Computed values

MACE-MPA-0 (machine-learned potential) run on ordered Sn0.25Si0.25Ge0.5 (space group Pm), Ge_{Si}^{×} (next to 4 Ge), 32-atom supercell, elemental reference states finished: defect formation energy = -0.1 eV
LDA run on LaAl2Si2 (space group I4/mmm), V_{La}^{×}, 45-atom supercell, elemental reference states (remark: doubtful: it includes the strain energy of another functional's geometry) finished: defect formation energy = 3.1 eV
r2SCAN run on Pd6CuGa (space group P4/mmm), neutral Cu vacancy, 32-atom cell, from the pure elements finished: defect formation energy = 1.4 eV
MACE-MPA-0 (machine-learned potential) run on BaCu4As2 (space group R-3m), neutral As vacancy, 28-atom cell, from the pure elements finished: defect formation energy = 1.6 eV
r2SCAN+rVV10 run on CaSn4Se5 (space group Immm), neutral Sn vacancy (site 2 of 2), 30-atom cell, from the pure elements finished: defect formation energy = 0.7 eV
HSE06 run on FeIn2S4 (iron diindium tetrasulfide) (space group I-42m), S_{i}^{×}, 35-atom supercell, elemental reference states (remark: doubtful: it includes the strain energy of another functional's geometry) finished: defect formation energy = 1.9 eV
PET-OMAD-S (machine-learned potential) run on Ir2AuTe4 (space group Fd-3m), V_{Te}^{×}, 56-atom supercell, elemental reference states finished: defect formation energy = 2.8 eV
PBEsol run on ordered Mg0.375Cd0.625S0.75Se0.25 (space group Cm), Mg_{i}^{×}, 32-atom supercell, elemental reference states finished: defect formation energy = 1.5 eV
PET-OMat-S (machine-learned potential) run on Mg2MnIr5B2 (space group P4/mbm), B_{Mn}^{×}, 40-atom supercell, elemental reference states (remark: not the ground state) finished: defect formation energy = 0.6 eV
LDA run on Ti8Al4C3N (space group P2/m), N_{i}^{×}, 32-atom supercell, elemental reference states (remark: doubtful: it includes the strain energy of another functional's geometry) finished: defect formation energy = -2.0 eV
PBEsol run on LaPtSb (space group P63mc), neutral Sb vacancy, 24-atom cell, from the pure elements finished: defect formation energy = 3.4 eV
TM run on Ba2Pd3In (space group R-3m), In_{Ba}^{×}, 24-atom supercell, elemental reference states (remark: doubtful: it includes the strain energy of another functional's geometry) finished: defect formation energy = 0.2 eV
r2SCAN run on Ti5Te8 (space group C2/m), Ti_{i}^{×}, tellurium-rich, 26 atoms/cell finished: defect formation energy = 1.7 eV
r2SCAN run on Fe9Co2Pt (space group P4/mmm), neutral Fe vacancy (next to 4 Co and 10 Fe), 24-atom cell, from the pure elements finished: defect formation energy = 2.7 eV
rev-vdW-DF2 run on BaPdP (space group P-6m2), Ba_{Pd}^{×}, 24-atom supercell, elemental reference states (remark: doubtful: it includes the strain energy of another functional's geometry) finished: defect formation energy = 1.9 eV
PBEsol run on Sr3VN3 (space group Cmcm), Vac_{V}^{×}, 28-atom supercell, elemental reference states finished: defect formation energy = 7.0 eV
r2SCAN run on PtPd4Cu3 (space group Pmma), neutral Cu vacancy (site 1 of 3), 32-atom cell, from the pure elements finished: defect formation energy = 1.5 eV
MS0 run on Hg4SSe3 (space group Pmm2), neutral Hg vacancy (next to 1 S and 3 Se), 32-atom cell, from the pure elements (remark: doubtful: it includes the strain energy of another functional's geometry) finished: defect formation energy = 2.0 eV
r2SCAN+SOC run on La2Ir4GaSi3 (space group P-4m2), Ga_{Si}^{×} (5-fold site), 30-atom supercell, elemental reference states (remark: doubtful: it includes the strain energy of another functional's geometry) finished: defect formation energy = 0.8 eV
r2SCAN run on Nb2Cr (space group I4/mmm), O_{i}^{×}, niobium-rich, 27 atoms/cell finished: defect formation energy = -2.3 eV
MACE-MPA-0 (machine-learned potential) run on Sr3Pd7Al2 (space group C2/m), Al_{Sr}^{×} (16-fold site), 36-atom supercell, elemental reference states finished: defect formation energy = 1.2 eV
r2SCAN+rVV10 run on Y2Zn3Ge (space group Fmmm), V_{Ge}^{×}, 36-atom supercell, elemental reference states (remark: doubtful: it includes the strain energy of another functional's geometry) finished: defect formation energy = 2.8 eV
PBEsol run on Sc2In3Ga3N8 (space group Cm), neutral N vacancy (site 6 of 8), 32-atom cell, from the pure elements finished: defect formation energy = 2.1 eV
r2SCAN run on HfWTi2O8 (space group Cmmm), V_{Ti}^{×}, 24-atom supercell, elemental reference states finished: defect formation energy = 4.5 eV